DFT results

Mg5Ir6Sn [Cmmm, No. 65]
functional: DFT-r2SCAN
⟨V_Bader⟩(Mg): 4.8 Å3
⟨V_Bader⟩(Ir): 23.8 Å3
⟨V_Bader⟩(Sn): 13.9 Å3

Sc3Mg3Pd2 [P-62m]
functional: DFT-r2SCAN
⟨V_Bader⟩(Sc): 13.5 Å3
⟨V_Bader⟩(Mg): 15.9 Å3
⟨V_Bader⟩(Pd): 38.2 Å3

BaLaCuO3 [Cmcm, No. 63]
functional: DFT-r2SCAN
⟨V_Bader⟩(Ba): 27.1 Å3
⟨V_Bader⟩(La): 19.1 Å3
⟨V_Bader⟩(Cu): 17.5 Å3
⟨V_Bader⟩(O): 16.8 Å3

Sr2GaTeSe5 [Cmc21, No. 36]
functional: r2SCAN+rVV10
⟨V_Bader⟩(Sr): 19.6 Å3
⟨V_Bader⟩(Ga): 14.9 Å3
⟨V_Bader⟩(Te): 25.5 Å3
⟨V_Bader⟩(Se): 33.1 Å3

Fe2O(CO3)2 [C2/c]
functional: r2SCAN+U+rVV10
⟨V_Bader⟩(Fe): 9.0 Å3
⟨V_Bader⟩(C): 3.0 Å3
⟨V_Bader⟩(O): 15.4 Å3

CeHfV2O6 [P1, No. 1]
functional: r2SCAN+U
⟨V_Bader⟩(Ce): 17.4 Å3
⟨V_Bader⟩(Hf): 10.5 Å3
⟨V_Bader⟩(V): 8.9 Å3
⟨V_Bader⟩(O): 12.8 Å3

Sr3Pd6As4P2 [Immm, No. 71]
functional: DFT-r2SCAN
⟨V_Bader⟩(Sr): 17.7 Å3
⟨V_Bader⟩(Pd): 18.9 Å3
⟨V_Bader⟩(As): 21.7 Å3
⟨V_Bader⟩(P): 17.2 Å3

PdCrO4 [Cmcm, No. 63]
functional: DFT-r2SCAN
⟨V_Bader⟩(Pd): 13.4 Å3
⟨V_Bader⟩(Cr): 7.5 Å3
⟨V_Bader⟩(O): 14.2 Å3

Co2MoGa [P4/mmm]
functional: DFT-r2SCAN
⟨V_Bader⟩(Co): 12.1 Å3
⟨V_Bader⟩(Mo): 14.1 Å3
⟨V_Bader⟩(Ga): 11.9 Å3

KZnCrCl6 [P-31c, No. 163]
functional: r2SCAN+U+rVV10
⟨V_Bader⟩(K): 21.7 Å3
⟨V_Bader⟩(Zn): 10.2 Å3
⟨V_Bader⟩(Cr): 9.1 Å3
⟨V_Bader⟩(Cl): 30.1 Å3

Zn4B6O12Te [I-43m, No. 217]
functional: DFT-r2SCAN
⟨V_Bader⟩(Zn): 10.7 Å3
⟨V_Bader⟩(B): 1.2 Å3
⟨V_Bader⟩(O): 12.3 Å3
⟨V_Bader⟩(Te): 35.7 Å3

ZnInGaTe2S2 [P1, No. 1]
functional: r2SCAN+rVV10
⟨V_Bader⟩(Zn): 15.1 Å3
⟨V_Bader⟩(In): 21.3 Å3
⟨V_Bader⟩(Ga): 15.2 Å3
⟨V_Bader⟩(Te): 39.3 Å3
⟨V_Bader⟩(S): 29.9 Å3